Simulation summary

PBE gives a substitutional Pb impurity at the Ti site (Pb_{Ti}) (site 2 of 2) in ordered Hf₀.₅Ti₀.₅N (space group P2/m, #10) (1 in 6) a lattice constant a of 4.485 Å, a lattice constant b of 4.489 Å, a lattice constant c of 7.161 Å, a mean distance from the doped site to its 6 nearest neighbours of 2.430 Å and a change in volume per atom of 5.995 %.